When defect chalcopyrite Ga2CdTe4 is calculated with derived from HSE06, and from the study of doping limits (r2SCAN+rVV10, against HSE06's band edges), the energy difference between the n-type and p-type doping limits is 1.05 eV.
We ran derived from HSE06, and from the study of doping limits (r2SCAN+rVV10, against HSE06's band edges) on GaAsSe in Pnma and found that its energy difference between the n-type and p-type doping limits is 1.46 eV.
We ran derived from HSE06, and from the study of doping limits (r2SCAN, against HSE06's band edges) on ScIn3S6 in R3 and found that its energy difference between the n-type and p-type doping limits is 1.68 eV.
We ran derived from HSE06, and from the study of doping limits (r2SCAN, against HSE06's band edges) on AlInSe3 in P61 and found that its energy difference between the n-type and p-type doping limits is 2.01 eV.
When Mg2BaSb2 in P-3m1 is calculated with derived from HSE06, and from the study of doping limits (r2SCAN+rVV10, against HSE06's band edges), the energy difference between the n-type and p-type doping limits is 2.05 eV.
When Zn3V2O8 in Cmce is calculated with derived from HSE06, and from the study of doping limits (r2SCAN, against HSE06's band edges), the energy difference between the n-type and p-type doping limits is 2.15 eV.
When CuAgP2S2 in P21/m is calculated with derived from HSE06, and from the study of doping limits (r2SCAN, against HSE06's band edges), the energy difference between the n-type and p-type doping limits is 1.50 eV.
When CuAg2PS4 in I-4 is calculated with derived from HSE06, and from the study of doping limits (r2SCAN, against HSE06's band edges), the energy difference between the n-type and p-type doping limits is 1.52 eV.
We ran derived from HSE06, and from the study of doping limits (r2SCAN, against HSE06's band edges) on Y2O4 in C2/m and found that its energy difference between the n-type and p-type doping limits is 2.63 eV.
When InMg2CuS4 in I-42m is calculated with derived from HSE06, and from the study of doping limits (r2SCAN+rVV10, against HSE06's band edges), the energy difference between the n-type and p-type doping limits is 1.01 eV.
When LaAsTe in Pnma is calculated with derived from HSE06, and from the study of doping limits (r2SCAN, against HSE06's band edges), the energy difference between the n-type and p-type doping limits is 1.53 eV.
We ran derived from HSE06, and from the study of doping limits (r2SCAN+rVV10, against HSE06's band edges) on K2ZnSiTe4 in I-42m and found that its energy difference between the n-type and p-type doping limits is 1.16 eV.
We ran derived from HSE06, and from the study of doping limits (r2SCAN, against HSE06's band edges) on Ba2InTaO6 in Fm-3m and found that its energy difference between the n-type and p-type doping limits is 2.96 eV.
When Ba3As2P in P-62m is calculated with derived from HSE06, and from the study of doping limits (r2SCAN, against HSE06's band edges), the energy difference between the n-type and p-type doping limits is 1.46 eV.
When Sm2O2Se in P-3m1 is calculated with derived from HSE06, and from the study of doping limits (r2SCAN+rVV10, against HSE06's band edges), the energy difference between the n-type and p-type doping limits is 4.23 eV.
We ran derived from HSE06, and from the study of doping limits (r2SCAN+rVV10, against HSE06's band edges) on ordered SrSe0.75S0.25 in R-3m and found that its energy difference between the n-type and p-type doping limits is 5.02 eV.
We ran derived from HSE06, and from the study of doping limits (r2SCAN, against HSE06's band edges) on ordered CdSe0.875S0.125 in F-43m and found that its energy difference between the n-type and p-type doping limits is 2.67 eV.
We ran derived from HSE06, and from the study of doping limits (r2SCAN, against HSE06's band edges) on GaCd2CuTe4 in I-42m and found that its energy difference between the n-type and p-type doping limits is 0.73 eV.
We ran derived from HSE06, and from the study of doping limits (r2SCAN, against HSE06's band edges) on γ-In2Se3 and found that its energy difference between the n-type and p-type doping limits is 1.73 eV.
We ran derived from HSE06, and from the study of doping limits (r2SCAN, against HSE06's band edges) on Zn2GeSe4 in I-42m and found that its energy difference between the n-type and p-type doping limits is 1.49 eV.
When Ca3NF3 in Pm-3m is calculated with derived from HSE06, and from the study of doping limits (r2SCAN, against HSE06's band edges), the energy difference between the n-type and p-type doping limits is 2.51 eV.
When SnCs2F6 in P-3m1 is calculated with derived from HSE06, and from the study of doping limits (r2SCAN, against HSE06's band edges), the energy difference between the n-type and p-type doping limits is 6.69 eV.
When SnCdSbP in I212121 is calculated with derived from HSE06, and from the study of doping limits (r2SCAN+rVV10, against HSE06's band edges), the energy difference between the n-type and p-type doping limits is 0.97 eV.
We ran derived from HSE06, and from the study of doping limits (r2SCAN+rVV10, against HSE06's band edges) on SnIn2ZnP4 in I-4 and found that its energy difference between the n-type and p-type doping limits is 0.96 eV.